Calculated properties

MgInF3 (C2/m) was studied in r2SCAN+rVV10 shifted to the HSE06 gap, where its refractive index n (λ → ∞) equals 1.94, its optical permittivity ε_opt equals 3.76, its 589 nm refractive index equals 2.12, its Δn(λ → ∞) equals 0.366, its 589 nm birefringence equals 0.586 and its νd equals 6.0.
BaMn2PN (Cmcm) was studied in r2SCAN shifted to the HSE06 gap, where its refractive index n (λ → ∞) equals 3.18, its optical permittivity ε_opt equals 10.1, its 589 nm refractive index equals 3.58, its Δn(λ → ∞) equals 0.457, its 589 nm birefringence equals 0.501 and its direct-transition absorption onset at α = 1 × 10⁴ cm⁻¹ equals 1.19 eV.
PtO2 (R-3m) was studied in r2SCAN+rVV10 shifted to the HSE06 gap, where its refractive index n (λ → ∞) equals 2.44, its optical permittivity ε_opt equals 5.94, its 589 nm refractive index equals 2.56, its Δn(λ → ∞) equals 0.599, its 589 nm birefringence equals 0.680 and its νd equals 16.
ordered Ba0.5Sr0.5La2O4 (Pmc21) was studied in r2SCAN shifted to the HSE06 gap, where its refractive index n (λ → ∞) equals 1.99, its optical permittivity ε_opt equals 3.96, its 589 nm refractive index equals 2.03, its Δn(λ → ∞) equals 0.029, its 589 nm birefringence equals 0.031 and its νd equals 36.